Computed values

Calculations on Cu6 La1 O24 Ta4 Tc4 (P23, cubic) with r2SCAN+U yield a mass density of 7.72 g/cm³. With r²SCAN, we obtain for Sc2SiBr2 (P-3m1) a mass density of 3.63 g/cm³, a crystal binding energy relative to isolated atoms of 4.51 eV/atom and a DOS at E<sub>F</sub> of 0.146 per eV per atom.